First-principles data

| Crystal | Space group | Method | Result |
|---|---|---|---|
| monoclinic LiCa2BiSe4 | P2/m | r²SCAN+rVV10 | volume 25.1 Å³/atom |
| monoclinic FrCo3O6 | C2/m | r²SCAN + spin-orbit coupling | magnetic anisotropy constant 0.23 MJ/m³; magnetic anisotropy energy 0.11 meV per magnetic atom |